{"compound": "CeMg", "space_group": "Pm-3m, #221", "system": "uniaxial ε_[001] = +2.4%, ε⊥ = 0", "method": "GGA-PBEsol", "mean Fermi velocity [10⁵ m/s]": 0.881, "energy relative to the unstrained cell [meV/atom]": 2.615, "uniaxial stress, positive in tension [GPa]": 1.098}
{"compound": "B2 GdMg", "space_group": "Pm-3m", "method": "r²SCAN", "mean Fermi velocity [10⁵ m/s]": 4.483, "largest spin moment on one atom [μB]": 7.044}